Calculated properties

| crystal | system | theory | remark | quadrupole coupling constant C_Q of ¹¹⁵In [MHz] |
|---|---|---|---|---|
| amorphous InGaZnO_x (In/Ga/Zn molar ratio 3/1/2) | In atom (bonded to 5 O; 2.67 Å from the defect) at interstitial H (charge +1; as a hydroxyl; nearest metals In at 2.6 Å, In at 2.7 Å, In at 2.8 Å, Ga at 2.8 Å and In at 2.9 Å) | LAK on r²SCAN geometries | such values missed their lab check, which had only other elements; a learned potential made the glass | 159 |